formula & symmetry & functional & remark & result \\
\hline
germanium disulfide (GeS$_2$) & P4$_2$/nmc & rev-vdW-DF2 & without LO-TO splitting & top optical phonon 442 cm⁻¹ \\
Hg$_3$SSe$_2$ & C2/c & r²SCAN & - & energy of formation -0.23 eV per atom \\